Calculations on ScInBiO2 (I4mm) with r²SCAN+rVV10 (remark: doubtful: the cell and its end members may not have kept one structure) yield a mixing energy relative to Sc₂BiO₂ and In₂BiO₂ in the I4/mmm structure of 6.163 meV per atom.